According to r2SCAN+U, monoclinic cadmium chromium oxide (Cd3Cr2O6) in C2/m (remark: the magnetic order is undecided) has a maximum magnetic moment on an individual atom of 2.45 Bohr magnetons, a saturation magnetic polarisation Js of 0.53 T and a FM stabilisation energy against the most favourable competing order of -0.2 meV per magnetic atom.
At the r2SCAN+rVV10 level, Mn2NiBe in P4mm shows a maximum magnetic moment on an individual atom of 3.60 Bohr magnetons, a saturation magnetic polarisation Js of 0.00 T and an absolute spin polarisation at the Fermi level of 0.0 %.
According to r²SCAN, quadruple perovskite Mn4Cu3DyO12 (remark: 4f moments left out) has a maximum magnetic moment on an individual atom of 2.70 Bohr magnetons, a saturation magnetic polarisation Js of 0.62 T and an absolute spin polarisation at the Fermi level of 100 %.
At the r²SCAN level, orthorhombic sodium ruthenium oxide (Na3RuO3) in Cmcm shows a maximum magnetic moment on an individual atom of 0.50 Bohr magnetons, a saturation magnetic polarisation Js of 0.00 T and a FM stabilisation energy against the most favourable competing order of -5 meV per magnetic atom.